{"compound": "SrWN2", "space_group": "P63/mmc", "method": "DFT-r2SCAN", "theoretical band gap [eV]": 0.00}
{"compound": "BiAlI4Br2", "space_group": "P-1", "method": "DFT-HSE06", "theoretical band gap [eV]": 3.24}
{"compound": "Al18AsN17", "space_group": "Pmc21", "method": "DFT-r2SCAN", "theoretical band gap [eV]": 2.91}
{"compound": "Be4ZrN4", "space_group": "C2/c", "method": "DFT-HSE06", "theoretical band gap [eV]": 2.87}
{"compound": "NaCuZnTe2", "space_group": "P3m1", "method": "DFT-HSE06", "theoretical band gap [eV]": 1.10}
{"compound": "GdIn17As6Se36", "space_group": "P1", "method": "DFT-HSE06", "theoretical band gap [eV]": 1.40}
{"compound": "ordered PtGe0.5Si0.5", "space_group": "P21/m", "method": "DFT-PBEsol", "theoretical band gap [eV]": 0.00}
{"compound": "NaAlTe2", "space_group": "I4/mcm", "method": "DFT-HSE06", "theoretical band gap [eV]": 2.02}